DFT results

Formula; System; Method; Remark; Result
α-cristobalite SiO₂(101) terminated by 4.9 non-geminal single silanol groups per nm²; "reaction O-AlMeCl* + H2O → O-AlCl(OH)* + CH4 (co-reactant's ligand exchange; following O-H* + AlMe2Cl → O-AlMeCl* + CH4; the grafted Al is bonded to one O and one OH of the surface), surface cell area 1.63 nm²"; rev-vdW-DF2//r²SCAN+rVV10; not checked against measurements; "E_ads before reaction (negative = bound) -1.02 eV; E(separated products) − E(separated reactants) -1.37 eV; best-site reaction energy including product desorption, from separated reactants to separated products (best of the sites found) -1.57 eV; reaction energy ΔE, separated reactants → adsorbed products (before desorption) -1.51 eV; ΔE_des of the gaseous product 0.14 eV"
adsorbate-free Si(001)-(2×1); reaction SiH2Cl2(g) → SiHCl2* + H* (dissociative adsorption) at neighbouring atoms of two dimers in one row (bare Si and bare Si), surface cell area 2.36 nm²; RPBE//r²SCAN+rVV10; not checked against measurements; E_ads before reaction (negative = bound) 0.24 eV